compound  symmetry  system  functional  remark  result
beta-Si3N4  -  point defect Al_Si  DFT-HSE06  not checked against measurements  photoluminescence linewidth at 300 K for recombination of a conduction-band electron with the defect in charge state 0 0.68 eV
interstitial oxygen in amorphous indium zinc oxide (In:Zn = 5:1)  -  charge -1, with O bonded to Zn at 1.99 Å, In at 2.17 Å  DFT-r2SCAN  a learned potential made the glass  net charge on that O (Bader partitioning) -0.81 e
polar o-phase (Pca21) HfO2 (111) film with 2 layers of metal ions and vacuum on both sides  -  1×2 slab, polar c axis, 1 extra O²⁻ on the as-cut positive face and as many missing from the as-cut negative face per 90 Å² cell  r²SCAN+rVV10  not checked against measurements; the film left that phase as it relaxed, and what it became depends on the search  average bond length of 2-fold coordinated O at the positive polar surface 1.98 Å; mean net Bader charge of O coordinated to 2 metal atoms at the positive polar face -1.24 e; average bond length of 3-fold coordinated O at the positive polar surface 2.13 Å; mean net Bader charge of O coordinated to 3 metal atoms at the positive polar face -1.31 e; average bond length of 4-fold coordinated O at the positive polar surface 2.19 Å; mean net Bader charge of O coordinated to 4 metal atoms at the positive polar face -1.35 e
HfCoAs  Pnma  r²SCAN meta-GGA geometry, axes labelled c, a, b from longest to shortest  r²SCAN + spin-orbit coupling  its Fermi surface is small, so slight doping could change this greatly  ρλ along the a axis at constant λ 263 ×10⁻¹⁶ Ω m²; ρ₀λ product along b (constant mean free path approximation) 143 ×10⁻¹⁶ Ω m²; product of bulk resistivity and electron mean free path for current along c, with constant mean free path 230 ×10⁻¹⁶ Ω m²; product of bulk resistivity and electron mean free path ρ0λ (constant λ, conductivity averaged over directions) 198 ×10⁻¹⁶ Ω m²
a 6-atom Mo cluster on bare ZrN(100)  -  lowest form found, unreacted with the surface  r²SCAN+rVV10  this method missed its lab check; the program warned about an electronic state  average adatom–adatom binding energy per atom of the cluster, isolated-adatom reference (positive = attractive) 1.52 eV; single-atom removal energy, referenced to an isolated adatom on the surface 1.75 eV; E_f/atom, referenced to the bulk metal 1.78 eV; per-atom atomization energy of the supported cluster, to free atoms and the bare surface 4.21 eV; energy cost of dividing into two surface-bound clusters with 4 and 2 atoms 1.66 eV; energy cost of dividing into two surface-bound clusters with 3 and 3 atoms 3.08 eV
amorphous Ga-Zn mixed oxide with a molar Ga-to-Zn ratio of 1:2  -  Zn atom (neighbours O at 1.95, 2.01, 2.06, 2.09 and 2.30 Å; nearest metal Zn at 2.81 Å; 7.2 Å from the defect) at an O vacancy holding one H (charge 0; as H on metal; the missing O was bonded to 4 Zn; nearest metals Zn at 1.7 Å, Zn at 2.0 Å, Zn at 2.3 Å, Zn at 2.7 Å and Zn at 3.2 Å)  HSE06 on r²SCAN geometries  a learned potential made the glass; it may ionize in a larger cell; this form is never the stable one in HSE06  integrated s spin density within the atom's PAW sphere 0.003 electrons; p-orbital spin population in the atom's PAW sphere 0.002 electrons; d-orbital spin population in the atom's PAW sphere 0.001 electrons
isolated neutral Be–Cd diatomic system  -  most stable electronic state found within the spin-unrestricted approach  scalar-relativistic MP2  unlike r2SCAN's  difference between the numbers of majority- and minority-spin electrons at 1.6 Å 0.00; difference between the numbers of majority- and minority-spin electrons at 1.8 Å 0.00
MoCl3* → MoCl2* + Cl* on the Mo/N-terminated β-Mo2N(001) surface  -  -  rev-vdW-DF2  this method missed its lab check  activation energy (Ea) relative to the adsorbed reactant state 0.00 eV